Relaxed structures from a DFT study of an adlayer of Cp on Al/Cu-terminated η2-CuAl(001) (axes b < c < a)

They can include metastable forms and reference structures, such as a clean host or a free molecule. Learned potentials proposed many of the starting structures, and made any amorphous part.

A slab (Al60C35Cu55H35), relaxed in rev-vdW-DF2 with the first 80 atoms held:
185
Lattice="11.861 0 0 -5.7262 10.3872 0 0 0 30" pbc="T T F"
Al 3.222 1.439 6
Cu 5.719 1.651 6.026
Al -0.295 3.516 6
Cu 2.202 3.728 6.026
Al 8.048 5.594 6
Cu -1.315 5.806 6.026
Al 4.531 7.671 6
Cu 7.028 7.883 6.026
Al 1.013 9.749 6
Cu 3.511 9.961 6.026
Al 8.217 1.863 6.053
Al 4.699 3.94 6.053
Al 1.182 6.018 6.053
Al -2.335 8.095 6.053
Al 6.008 10.173 6.053
Cu 1.074 1.818 7.314
Cu 9.417 3.895 7.314
Cu 5.9 5.973 7.314
Cu 2.382 8.05 7.314
Cu -1.135 10.128 7.314
Cu 10.333 1.429 7.399
Cu 6.815 3.507 7.399
Cu 3.298 5.584 7.399
Cu -0.219 7.662 7.399
Cu -3.737 9.739 7.399
Al 5.745 1.694 8.638
Al 2.228 3.772 8.638
Al -1.29 5.849 8.638
Al 7.054 7.926 8.638
Al 3.536 10.004 8.638
Al 2.954 0.985 8.86
Al -0.563 3.063 8.86
Al 7.78 5.14 8.86
Al 4.263 7.217 8.86
Al 0.745 9.295 8.86
Al 0.163 0.276 9.083
Al 8.507 2.353 9.083
Al 4.989 4.431 9.083
Al 1.472 6.508 9.083
Al -2.046 8.586 9.083
Cu 7.436 0.541 10.321
Cu 3.919 2.618 10.321
Cu 0.401 4.696 10.321
Cu -3.116 6.773 10.321
Cu 5.227 8.851 10.321
Cu 4.834 0.152 10.406
Cu 1.317 2.229 10.406
Cu -2.201 4.307 10.406
Cu 6.143 6.384 10.406
Cu 2.625 8.462 10.406
Al 9.552 0.107 11.668
Cu 0.189 0.319 11.694
Al 2.686 0.531 11.72
Al 6.035 2.185 11.668
Cu 8.532 2.397 11.694
Al -0.832 2.608 11.72
Al 2.517 4.262 11.668
Cu 5.015 4.474 11.694
Al 7.512 4.686 11.72
Al -1 6.34 11.668
Cu 1.497 6.551 11.694
Al 3.995 6.763 11.72
Al -4.518 8.417 11.668
Cu -2.02 8.629 11.694
Al 0.477 8.841 11.72
Cu 7.404 0.486 12.982
Cu 3.886 2.564 12.982
Cu 0.369 4.641 12.982
Cu -3.148 6.718 12.982
Cu 5.195 8.796 12.982
Cu 4.802 0.097 13.067
Cu 1.284 2.175 13.067
Cu -2.233 4.252 13.067
Cu 6.111 6.33 13.067
Cu 2.593 8.407 13.067
Al 0.214 0.362 14.305
Al 8.557 2.44 14.305
Al 5.04 4.517 14.305
Al 1.523 6.595 14.305
Al -1.995 8.672 14.305
Al -1.274 5.888 14.529
Al 5.739 1.742 14.601
Al 2.256 3.743 14.645
Al 7.05 7.988 14.605
Al 3.597 10.062 14.582
Al 2.959 0.97 14.669
Al -0.561 3.082 14.701
Al 7.788 5.167 14.695
Al 4.272 7.259 14.7
Al 0.789 9.326 14.698
Cu -0.307 7.542 15.913
Cu 10.309 1.279 16.098
Cu 6.789 3.345 16.054
Cu 0.667 5.123 16.069
Cu 3.2 5.461 16.055
Cu -2.878 7.253 16.128
Cu -3.91 9.647 16.142
Cu 7.7 0.981 16.159
Cu 5.473 9.315 16.242
Cu 4.224 3.109 16.255
Al 5.509 5.262 16.957
Al -1.654 9.364 17.047
Cu 2.909 1.279 17.085
Cu 7.993 5.28 17.131
Cu -0.329 3.194 17.156
Al 1.8 7.182 17.241
Cu 4.311 7.402 17.161
Cu 0.76 9.491 17.155
Al 9.055 3.064 17.311
Al -1.372 5.607 17.415
Al 6.89 7.655 17.649
Al 3.261 9.683 17.562
Al 5.569 1.429 17.671
Al 2.087 3.681 17.721
Al 0.476 0.906 17.784
H 8.051 1.847 19.112
H 8 6.479 19.2
H 2.861 0.188 19.251
H 10.129 0.273 19.293
C 8.649 2.749 19.27
C 1.099 7.202 19.274
C 0.511 8.515 19.317
H 4.157 1.389 19.438
H 6.994 4.255 19.358
C 0.032 6.262 19.429
C -0.884 8.367 19.412
H 6.571 9.521 19.416
C -1.177 6.975 19.486
H 4.875 8.05 19.532
H 1.077 9.428 19.518
H 5.011 3.882 19.567
H 0.155 5.198 19.626
H 2.113 7.007 19.636
H -1.587 9.168 19.637
C 3.62 9.944 19.589
C 5.197 1.643 19.722
H 3.092 3.137 19.693
C 2.344 3.958 19.736
C 7.988 3.975 19.663
C 7.271 7.184 19.653
C 0.673 0.154 19.762
H 5.562 5.701 19.774
H -2.134 6.55 19.762
C 2.105 0.385 20.009
H 10.631 1.944 20.006
C 9.889 2.729 20.017
C 4.118 8.639 20.039
H 3.757 5.706 20.128
C 5.259 3.033 20.196
C 6.204 6.394 20.305
H 0.64 2.631 20.414
C 2.939 5.088 20.482
C 1.278 3.475 20.633
C 8.771 4.623 20.611
C 8.499 0.014 20.692
H -3.123 8.572 20.718
H 8.033 0.982 20.786
C -1.918 3.863 20.815
C -3.973 7.908 20.783
C 5.584 0.859 20.919
H -0.166 10.168 21.009
C 0.065 0.39 21.088
H 8.518 5.537 21.143
C 3.547 8.33 21.249
H 10.884 0.23 21.346
C 2.306 0.8 21.301
C 5.683 3.072 21.494
H -1.108 4.133 21.483
C 6.18 6.656 21.641
H 3.254 1.097 21.746
C 2.312 5.21 21.689
C 2.719 9.421 21.656
C 1.285 4.207 21.786
H 3.736 7.433 21.824
C 5.87 1.719 21.945
C 7.223 7.612 21.936
C 1.039 0.76 21.976
H 5.866 3.967 22.083
H 5.5 6.218 22.371
H 2.527 5.944 22.464
H 2.153 9.479 22.586
H 0.646 4.051 22.655
H 6.177 1.428 22.95
H -4.413 8.02 22.921
H 0.881 1.001 23.027

A slab (Al60C35Cu55H35), relaxed in rev-vdW-DF2 with the first 80 atoms held:
185
Lattice="11.861 0 0 -5.7262 10.3872 0 0 0 30" pbc="T T F"
Al 3.222 1.439 6
Cu 5.719 1.651 6.026
Al -0.295 3.516 6
Cu 2.202 3.728 6.026
Al 8.048 5.594 6
Cu -1.315 5.806 6.026
Al 4.531 7.671 6
Cu 7.028 7.883 6.026
Al 1.013 9.749 6
Cu 3.511 9.961 6.026
Al 8.217 1.863 6.053
Al 4.699 3.94 6.053
Al 1.182 6.018 6.053
Al -2.335 8.095 6.053
Al 6.008 10.173 6.053
Cu 1.074 1.818 7.314
Cu 9.417 3.895 7.314
Cu 5.9 5.973 7.314
Cu 2.382 8.05 7.314
Cu -1.135 10.128 7.314
Cu 10.333 1.429 7.399
Cu 6.815 3.507 7.399
Cu 3.298 5.584 7.399
Cu -0.219 7.662 7.399
Cu -3.737 9.739 7.399
Al 5.745 1.694 8.638
Al 2.228 3.772 8.638
Al -1.29 5.849 8.638
Al 7.054 7.926 8.638
Al 3.536 10.004 8.638
Al 2.954 0.985 8.86
Al -0.563 3.063 8.86
Al 7.78 5.14 8.86
Al 4.263 7.217 8.86
Al 0.745 9.295 8.86
Al 0.163 0.276 9.083
Al 8.507 2.353 9.083
Al 4.989 4.431 9.083
Al 1.472 6.508 9.083
Al -2.046 8.586 9.083
Cu 7.436 0.541 10.321
Cu 3.919 2.618 10.321
Cu 0.401 4.696 10.321
Cu -3.116 6.773 10.321
Cu 5.227 8.851 10.321
Cu 4.834 0.152 10.406
Cu 1.317 2.229 10.406
Cu -2.201 4.307 10.406
Cu 6.143 6.384 10.406
Cu 2.625 8.462 10.406
Al 9.552 0.107 11.668
Cu 0.189 0.319 11.694
Al 2.686 0.531 11.72
Al 6.035 2.185 11.668
Cu 8.532 2.397 11.694
Al -0.832 2.608 11.72
Al 2.517 4.262 11.668
Cu 5.015 4.474 11.694
Al 7.512 4.686 11.72
Al -1 6.34 11.668
Cu 1.497 6.551 11.694
Al 3.995 6.763 11.72
Al -4.518 8.417 11.668
Cu -2.02 8.629 11.694
Al 0.477 8.841 11.72
Cu 7.404 0.486 12.982
Cu 3.886 2.564 12.982
Cu 0.369 4.641 12.982
Cu -3.148 6.718 12.982
Cu 5.195 8.796 12.982
Cu 4.802 0.097 13.067
Cu 1.284 2.175 13.067
Cu -2.233 4.252 13.067
Cu 6.111 6.33 13.067
Cu 2.593 8.407 13.067
Al 0.214 0.362 14.305
Al 8.557 2.44 14.305
Al 5.04 4.517 14.305
Al 1.523 6.595 14.305
Al -1.995 8.672 14.305
Al -1.277 5.89 14.531
Al 5.742 1.742 14.602
Al 2.259 3.736 14.648
Al 7.055 7.988 14.605
Al 3.595 10.061 14.582
Al 2.959 0.967 14.669
Al -0.563 3.079 14.691
Al 7.79 5.17 14.7
Al 4.273 7.261 14.703
Al 0.791 9.325 14.695
Cu -0.311 7.546 15.917
Cu 0.668 5.116 16.048
Cu 10.307 1.279 16.095
Cu 6.795 3.347 16.053
Cu 3.199 5.462 16.056
Cu -2.873 7.258 16.146
Cu -3.914 9.651 16.143
Cu 7.703 0.98 16.155
Cu 5.468 9.314 16.24
Cu 4.228 3.115 16.257
Al 5.515 5.27 16.948
Al -1.654 9.379 17.04
Cu 2.894 1.296 17.081
Cu -0.314 3.186 17.139
Cu 8.006 5.276 17.141
Al 1.792 7.176 17.247
Cu 4.302 7.404 17.165
Cu 0.759 9.489 17.154
Al 9.066 3.055 17.327
Al -1.352 5.597 17.419
Al 6.883 7.66 17.647
Al 3.253 9.687 17.567
Al 5.582 1.429 17.651
Al 2.091 3.703 17.733
Al 0.468 0.906 17.78
H 7.999 1.879 19.134
H 2.862 0.192 19.223
H 7.973 6.497 19.204
C 1.056 7.08 19.244
H 10.152 0.264 19.289
C 8.62 2.769 19.283
H 6.99 4.307 19.321
H 4.186 1.365 19.418
C -0.09 6.215 19.383
C 0.57 8.428 19.369
H 6.573 9.529 19.413
H 4.962 3.884 19.495
C -1.226 7.025 19.541
H 4.829 8.027 19.498
C -0.829 8.385 19.503
C 7.975 4.016 19.648
H -0.032 5.148 19.602
H 2.041 6.779 19.62
H 1.204 9.296 19.556
C 3.629 9.954 19.593
C 5.219 1.657 19.69
H 3.038 3.12 19.725
C 7.246 7.204 19.657
H -1.469 9.232 19.743
C 0.678 0.163 19.757
C 2.318 3.967 19.76
H 5.553 5.708 19.792
H -2.213 6.665 19.795
C 2.111 0.407 19.982
C 4.086 8.626 20.016
H 10.556 1.925 20.093
C 9.829 2.725 20.079
C 5.237 3.055 20.141
H 3.791 5.651 20.215
C 6.185 6.415 20.317
H 0.557 2.692 20.385
C 2.939 5.063 20.537
C 1.215 3.514 20.629
C 8.739 4.649 20.622
C 8.53 0.03 20.709
H -3.155 8.613 20.702
H 8.096 1.01 20.822
C -3.998 7.941 20.779
C 5.647 0.905 20.891
C -1.981 3.857 20.877
H -0.049 10.215 20.991
C 0.085 0.405 21.086
H 8.49 5.569 21.144
C 3.508 8.312 21.223
C 2.324 0.843 21.267
H 10.91 0.225 21.358
C 5.667 3.127 21.437
H -1.194 4.108 21.578
C 6.16 6.691 21.65
H 3.275 1.151 21.698
C 2.292 5.191 21.734
C 2.723 9.422 21.655
C 1.225 4.229 21.793
H 3.664 7.397 21.778
C 5.909 1.788 21.903
C 7.2 7.654 21.935
C 1.065 0.8 21.956
H 5.823 4.035 22.013
H 5.485 6.258 22.387
H 2.522 5.902 22.526
H 0.567 4.085 22.649
H 2.163 9.48 22.589
H 6.238 1.523 22.908
H -4.439 8.074 22.915
H 0.918 1.051 23.007

A slab (Al60C35Cu55H35), relaxed in rev-vdW-DF2 with the first 80 atoms held:
185
Lattice="11.861 0 0 -5.7262 10.3872 0 0 0 30" pbc="T T F"
Al 3.222 1.439 6
Cu 5.719 1.651 6.026
Al -0.295 3.516 6
Cu 2.202 3.728 6.026
Al 8.048 5.594 6
Cu -1.315 5.806 6.026
Al 4.531 7.671 6
Cu 7.028 7.883 6.026
Al 1.013 9.749 6
Cu 3.511 9.961 6.026
Al 8.217 1.863 6.053
Al 4.699 3.94 6.053
Al 1.182 6.018 6.053
Al -2.335 8.095 6.053
Al 6.008 10.173 6.053
Cu 1.074 1.818 7.314
Cu 9.417 3.895 7.314
Cu 5.9 5.973 7.314
Cu 2.382 8.05 7.314
Cu -1.135 10.128 7.314
Cu 10.333 1.429 7.399
Cu 6.815 3.507 7.399
Cu 3.298 5.584 7.399
Cu -0.219 7.662 7.399
Cu -3.737 9.739 7.399
Al 5.745 1.694 8.638
Al 2.228 3.772 8.638
Al -1.29 5.849 8.638
Al 7.054 7.926 8.638
Al 3.536 10.004 8.638
Al 2.954 0.985 8.86
Al -0.563 3.063 8.86
Al 7.78 5.14 8.86
Al 4.263 7.217 8.86
Al 0.745 9.295 8.86
Al 0.163 0.276 9.083
Al 8.507 2.353 9.083
Al 4.989 4.431 9.083
Al 1.472 6.508 9.083
Al -2.046 8.586 9.083
Cu 7.436 0.541 10.321
Cu 3.919 2.618 10.321
Cu 0.401 4.696 10.321
Cu -3.116 6.773 10.321
Cu 5.227 8.851 10.321
Cu 4.834 0.152 10.406
Cu 1.317 2.229 10.406
Cu -2.201 4.307 10.406
Cu 6.143 6.384 10.406
Cu 2.625 8.462 10.406
Al 9.552 0.107 11.668
Cu 0.189 0.319 11.694
Al 2.686 0.531 11.72
Al 6.035 2.185 11.668
Cu 8.532 2.397 11.694
Al -0.832 2.608 11.72
Al 2.517 4.262 11.668
Cu 5.015 4.474 11.694
Al 7.512 4.686 11.72
Al -1 6.34 11.668
Cu 1.497 6.551 11.694
Al 3.995 6.763 11.72
Al -4.518 8.417 11.668
Cu -2.02 8.629 11.694
Al 0.477 8.841 11.72
Cu 7.404 0.486 12.982
Cu 3.886 2.564 12.982
Cu 0.369 4.641 12.982
Cu -3.148 6.718 12.982
Cu 5.195 8.796 12.982
Cu 4.802 0.097 13.067
Cu 1.284 2.175 13.067
Cu -2.233 4.252 13.067
Cu 6.111 6.33 13.067
Cu 2.593 8.407 13.067
Al 0.214 0.362 14.305
Al 8.557 2.44 14.305
Al 5.04 4.517 14.305
Al 1.523 6.595 14.305
Al -1.995 8.672 14.305
Al -1.273 5.889 14.521
Al 5.753 1.732 14.593
Al 2.253 3.764 14.618
Al 7.051 7.985 14.606
Al 3.592 10.055 14.59
Al 2.951 0.964 14.66
Al -0.566 3.08 14.694
Al 7.796 5.17 14.711
Al 4.278 7.254 14.701
Al 0.776 9.318 14.678
Cu -0.316 7.539 15.911
Cu 3.192 5.459 16.044
Cu 10.299 1.28 16.096
Cu 6.783 3.351 16.052
Cu 0.67 5.115 16.06
Cu -2.898 7.23 16.13
Cu 7.71 0.997 16.169
Cu 4.226 3.07 16.189
Cu 5.471 9.308 16.248
Cu -3.894 9.616 16.155
Al 5.474 5.236 16.99
Cu 3.045 1.142 17.077
Cu -0.357 3.206 17.138
Cu 0.769 9.51 17.113
Cu 7.953 5.286 17.165
Al 1.774 7.221 17.238
Cu 4.272 7.402 17.167
Al -1.657 9.215 17.199
Al 9.03 3.065 17.323
Al -1.391 5.59 17.393
Al 2.171 3.431 17.617
Al 3.266 9.706 17.585
Al 0.494 0.935 17.721
Al 5.595 1.451 17.66
Al 6.833 7.636 17.689
H 1.325 4.967 18.818
H 2.801 0.264 19.148
H 8.02 1.953 19.171
H 10.152 0.285 19.312
C 8.642 2.845 19.305
H 7.865 6.486 19.301
C 0.895 7.323 19.323
C 0.435 8.668 19.311
H 4.163 1.319 19.428
C 2.037 4.369 19.416
C -0.991 8.655 19.378
H 6.523 9.592 19.392
H 4.697 3.84 19.459
H 6.991 4.345 19.476
C -0.263 6.48 19.468
C -1.392 7.299 19.512
H 1.078 9.53 19.501
H 4.773 8.039 19.565
C 3.614 9.992 19.614
C 0.638 0.23 19.716
C 5.178 1.654 19.703
C 8.007 4.078 19.721
H 3.606 5.981 19.654
H -2.392 6.957 19.723
H 1.892 7.049 19.685
C 7.143 7.217 19.724
H -1.591 9.499 19.72
H -0.254 5.43 19.756
C 2.07 0.47 19.928
H 10.629 2.007 19.977
C 9.899 2.803 20.019
H 5.496 5.664 19.971
C 5.113 3.065 20.098
C 2.976 5.237 20.134
C 4.037 8.662 20.065
H 0.581 2.876 20.294
C 6.113 6.424 20.435
C 1.352 3.615 20.471
C 8.829 4.715 20.646
C 8.507 0.101 20.709
H -3.297 8.725 20.69
H 8.102 1.095 20.811
C -1.864 3.932 20.82
C -4.103 8.015 20.808
C 5.653 0.971 20.925
C 0.06 0.491 21.049
H 0.005 10.289 21.073
C 2.303 0.914 21.206
H 8.601 5.631 21.189
H 10.889 0.314 21.338
C 3.424 8.373 21.262
C 5.57 3.208 21.38
H -1.029 4.173 21.476
C 2.869 4.987 21.475
H 3.259 1.226 21.621
C 1.868 3.976 21.685
C 2.66 9.508 21.666
C 6.117 6.747 21.758
H 3.523 7.453 21.825
C 1.053 0.879 21.909
C 5.894 1.908 21.893
H 5.678 4.14 21.926
C 7.13 7.751 21.987
H 3.447 5.45 22.272
H 5.484 6.317 22.533
H 2.088 9.591 22.59
H 1.588 3.562 22.652
H 6.257 1.702 22.901
H -4.505 8.217 22.945
H 0.916 1.12 22.963

A slab (Al60C35Cu55H35), relaxed in rev-vdW-DF2 with the first 80 atoms held:
185
Lattice="11.861 0 0 -5.7262 10.3872 0 0 0 30" pbc="T T F"
Al 3.222 1.439 6
Cu 5.719 1.651 6.026
Al -0.295 3.516 6
Cu 2.202 3.728 6.026
Al 8.048 5.594 6
Cu -1.315 5.806 6.026
Al 4.531 7.671 6
Cu 7.028 7.883 6.026
Al 1.013 9.749 6
Cu 3.511 9.961 6.026
Al 8.217 1.863 6.053
Al 4.699 3.94 6.053
Al 1.182 6.018 6.053
Al -2.335 8.095 6.053
Al 6.008 10.173 6.053
Cu 1.074 1.818 7.314
Cu 9.417 3.895 7.314
Cu 5.9 5.973 7.314
Cu 2.382 8.05 7.314
Cu -1.135 10.128 7.314
Cu 10.333 1.429 7.399
Cu 6.815 3.507 7.399
Cu 3.298 5.584 7.399
Cu -0.219 7.662 7.399
Cu -3.737 9.739 7.399
Al 5.745 1.694 8.638
Al 2.228 3.772 8.638
Al -1.29 5.849 8.638
Al 7.054 7.926 8.638
Al 3.536 10.004 8.638
Al 2.954 0.985 8.86
Al -0.563 3.063 8.86
Al 7.78 5.14 8.86
Al 4.263 7.217 8.86
Al 0.745 9.295 8.86
Al 0.163 0.276 9.083
Al 8.507 2.353 9.083
Al 4.989 4.431 9.083
Al 1.472 6.508 9.083
Al -2.046 8.586 9.083
Cu 7.436 0.541 10.321
Cu 3.919 2.618 10.321
Cu 0.401 4.696 10.321
Cu -3.116 6.773 10.321
Cu 5.227 8.851 10.321
Cu 4.834 0.152 10.406
Cu 1.317 2.229 10.406
Cu -2.201 4.307 10.406
Cu 6.143 6.384 10.406
Cu 2.625 8.462 10.406
Al 9.552 0.107 11.668
Cu 0.189 0.319 11.694
Al 2.686 0.531 11.72
Al 6.035 2.185 11.668
Cu 8.532 2.397 11.694
Al -0.832 2.608 11.72
Al 2.517 4.262 11.668
Cu 5.015 4.474 11.694
Al 7.512 4.686 11.72
Al -1 6.34 11.668
Cu 1.497 6.551 11.694
Al 3.995 6.763 11.72
Al -4.518 8.417 11.668
Cu -2.02 8.629 11.694
Al 0.477 8.841 11.72
Cu 7.404 0.486 12.982
Cu 3.886 2.564 12.982
Cu 0.369 4.641 12.982
Cu -3.148 6.718 12.982
Cu 5.195 8.796 12.982
Cu 4.802 0.097 13.067
Cu 1.284 2.175 13.067
Cu -2.233 4.252 13.067
Cu 6.111 6.33 13.067
Cu 2.593 8.407 13.067
Al 0.214 0.362 14.305
Al 8.557 2.44 14.305
Al 5.04 4.517 14.305
Al 1.523 6.595 14.305
Al -1.995 8.672 14.305
Al 5.764 1.735 14.577
Al 2.224 3.77 14.621
Al -1.27 5.856 14.581
Al 7.067 7.982 14.59
Al 0.761 9.316 14.624
Al 3.575 10.078 14.582
Al 2.965 0.973 14.69
Al -0.559 3.063 14.693
Al 7.776 5.155 14.656
Al 4.249 7.249 14.695
Cu -0.287 7.54 15.933
Cu 6.801 3.326 16.041
Cu 3.206 5.431 16.043
Cu -2.898 7.208 16.082
Cu 7.727 1.006 16.158
Cu 10.269 1.298 16.161
Cu 4.18 3.059 16.195
Cu 0.674 5.163 16.155
Cu 5.522 9.324 16.21
Cu -3.851 9.595 16.156
Al 5.493 5.148 16.986
Cu 0.865 9.457 17.033
Cu 2.959 1.184 17.109
Cu -0.464 3.283 17.14
Cu 7.932 5.264 17.081
Cu 4.409 7.357 17.089
Al 1.894 7.245 17.199
Al -1.658 9.093 17.356
Al 5.561 1.315 17.483
Al -1.5 5.614 17.477
Al 3.33 9.691 17.475
Al 8.936 3.021 17.574
Al 0.485 1.019 17.657
Al 2.039 3.608 17.708
Al 6.918 7.565 17.691
H 0.043 6.334 18.958
H 4.494 6.962 19.014
C 3.606 7.629 19.065
H -0.181 8.779 19.078
H -2.883 10.358 19.123
H 7.47 2.076 19.19
C -0.959 6.718 19.203
H 6.499 9.678 19.249
H 4.254 1.046 19.274
C -1.098 8.202 19.296
H 4.595 3.621 19.407
H 2.068 6.064 19.437
C 5.24 1.486 19.504
C 8.361 2.653 19.496
C 2.347 7.116 19.501
C 0.687 0.271 19.632
H 7.949 6.669 19.628
C 3.736 8.964 19.594
H 5.616 5.346 19.701
H 4.71 9.431 19.717
C 2.131 0.398 19.823
H 2.365 2.721 19.777
C 1.969 3.762 19.79
C 6.981 7.172 19.819
H 9.748 0.967 19.935
H -0.245 3.209 19.885
C 5.069 2.846 20.003
H 7.362 4.601 20.058
C 5.917 6.237 20.25
C 9.311 1.887 20.289
C 0.593 3.744 20.33
C 8.06 3.822 20.321
C -1.509 6.199 20.408
C 1.796 8.056 20.411
C 2.632 9.167 20.474
C 5.878 0.766 20.619
H -1.607 5.145 20.622
C -1.67 8.444 20.584
H 0.367 10.095 20.622
C 2.724 4.519 20.809
H 3.776 4.753 20.759
C 0.142 0.642 20.931
H 0.886 7.903 20.988
C 7.066 8.112 20.952
H -4.07 8.909 21.033
H -1.831 9.426 21.015
C 2.397 0.935 21.069
H 2.478 10.06 21.073
H 10.979 0.505 21.248
C -1.955 7.238 21.225
C 5.574 2.933 21.272
H 3.375 1.203 21.469
C 9.545 2.534 21.479
C 8.758 3.734 21.5
C 0.57 4.4 21.536
C 5.414 6.631 21.464
C 6.074 1.638 21.655
C 1.155 1.07 21.758
C 1.891 4.877 21.832
H 5.612 3.822 21.898
C 6.13 7.8 21.897
H 4.598 6.163 22.011
H -0.289 4.501 22.197
H -2.454 7.129 22.187
H 10.231 2.226 22.266
H 8.718 4.453 22.319
H 6.54 1.406 22.613
H 2.173 5.446 22.719
H 1.039 1.44 22.776
H 5.952 8.348 22.822
